DFT results

compound & symmetry & system & method & remark & result \\
\hline
Al2PAs & P3m1 & lattice fixed to that of Ga2PAs & PBE & without LO-TO splitting & maximum zone-center phonon frequency (no LO-TO splitting) 426 cm^-1 \\
K2Co2O3F2 & Cm & - & PBE+U & - & largest atomic spin magnetic moment 2.920 μB \\